Compound & Space group & Method & Atomic volume [Å^3/atom] \\
\hline
Ni-Ag-Sn compound Ni$_{3}$Ag$_{3}$Sn$_{2}$ & No. 6 & DFT-PBEsol & 15.4 \\
WMoSe$_{2}$Te$_{2}$ & No. 187 & r2SCAN+D3(BJ) & 22.8 \\